Computed values

low-density a-InGaZnO₄ (ρ = 5.53 g/cm³), O atom (bonded to 2 In, 1 Ga and 1 Zn at 1.92 to 2.29 Å), pristine, quenched model 2 by LAK on r2SCAN geometries (remark: such values missed their lab check; a learned potential made the glass) → quadrupole coupling C_Q of ¹⁷O -1.82 MHz
am-Ga₂O₃, O atom (bonded to 3 Ga; 2.37 Å from the defect) at an O vacancy holding two H (charge 0; as two H on metals; the missing O was bonded to 4 Ga; nearest metals Ga at 1.8 Å, Ga at 2.1 Å, Ga at 2.2 Å, Ga at 2.3 Å and Ga at 3.2 Å) by LAK on r2SCAN geometries (remark: such values missed their lab check; a learned potential made the glass) → quadrupole coupling C_Q of ¹⁷O 4.25 MHz